Simulation summary

orthorhombic WMoC2 [Pmm2]
functional: r²SCAN
formation energy from the elements: -0.2 eV/atom

orthorhombic Ta2Si(011) surface [Fddd]
functional: r²SCAN
surface energy: 2.7 J m-2

tetragonal ScNi4H4 [I4/m]
functional: r²SCAN
atomic volume: 8 Å^3/atom

monoclinic Nb2Cr2C3 [C2/m]
functional: GGA-PBEsol
formation energy from the elements: -0.4 eV/atom

Ga3AlO6 [P-1], interstitial H
functional: the study of a defect (r2SCAN, against HSE06's band edges)
E_form (mid-gap Fermi level, growth conditions favoring the defect): 0.26 eV

Sc3Zn [Pm-3m]
functional: r²SCAN
shear modulus μ: 26 GPa
tensile modulus: 69 GPa

LaRh2Al3 [P6/mmm]
functional: r²SCAN
remark: the magnetic order is undecided
net magnetization: 0.1 μB per atom

Sr16Sc7CrW8O48 [P-1]
functional: r2SCAN+U
formation energy from the elements: -3.1 eV/atom